Computed values

Task: estimate the rev-vdW-DF2 result for the elementary step MoO$_2$Cl$_2$* → MoOCl$_2$* + O* on O-covered Mo(110) with 6.2 preadsorbed O atoms per nm² (surface cell area 1.12 nm²) (remark: this method missed its lab check on clean surfaces' barriers; the layer rearranges into a higher form than its reference, and a lower one may exist; an adsorbed state may be short-lived).
Answer: reverse reaction barrier with respect to separately adsorbed products 0.62 eV